Sc3Ga2N5 (I4/mmm) (+1% biaxial strain in the (100) plane) was studied in DFT (PBEsol), where its lattice constant c equals 21.69 Å, its density ρ equals 5.332 g/cc, its avg. NN distance rNN equals 2.106 Å, its minimum distance from Ga to its nearest neighbors equals 2.005 Å, its maximum distance from Ga to its first-shell neighbors equals 2.225 Å and its strain perpendicular to the (100) plane equals -0.510 %.